Calculated properties

At the BLYP level, monoclinic SnSi₁₁ (Cm, monoclinic) shows a computed VBM–CBM gap of 0.23 eV.
At the PBE+SOC level, CdSnSbBi (R3m) (+1.5% biaxial strain in the (0001) plane) shows an average DOS within approximately ±0.2 eV of the Fermi level of 0.148 states/eV per atom.
At the RPBE level, tetragonal ordered Sn₀.₂₅Si₀.₂₅Ge₀.₅ (P4̄m2, tetragonal) (+1.5% (100) biaxial strain) shows an average DOS within approximately ±0.2 eV of the Fermi level of 0.030 states/eV per atom.
At the PBE+U level, Gd2AlGe6 (C2/m) shows an average volume per atom of 20.9 A^3/atom.
At the DFT (PBEsol) level, triclinic Ge₂BiSbTe₅ (P1, triclinic) (ordered P1 structure with 33% unlike-atom pairs) shows a formation energy per atom of -0.09 eV/atom.
According to DFT-LDA, trigonal ordered In₀.₂₅Ga₀.₇₅Te (P3m1, trigonal) (remark: doubtful) has an average DOS within approximately ±0.2 eV of the Fermi level of 0.025 states/eV per atom.
According to LAK, BaAl2HfO6 (P4/mmm) has a computed min. direct gap of 3.009 eV.
According to HSE06 hybrid DFT, Ge2TiSnO6 (R3m) has a computed VBM–CBM gap of 2.49 eV.
At the RPBE level, cubic HfNbCl₆ (Fm3̄m, cubic) shows a Voigt-Reuss-Hill Poisson ratio ν_VRH of 0.289, a v_L (polycrystal) of 5.075 km s⁻¹, a S-wave velocity of the polycrystalline material of 2.765 km s⁻¹ and a Θ_D (elastic) of 294.7 K.
At the DFT (PBE) level, monoclinic Ti₂CoPtSi₂ (P2₁/m, monoclinic) ([100] axis strained uniaxially by +3.6%) shows a computed VBM–CBM gap of 0.00 eV.
At the DFT (PBEsol) level, NbO2 (Pbcn) (on the lattice of TiO2) shows an average DOS within approximately ±0.4 eV of the Fermi level of 0.526 states/eV per atom.
According to AM05, PdCoNi2 (F-43m) has a magnetic moment of 0.85 μB/atom.